{"compound": "cubic ordered InAs0.875P0.125", "space_group": "F-43m, cubic", "method": "QSGW with the vertex", "E_g (QSGW with vertex corrections) [eV]": 0.51}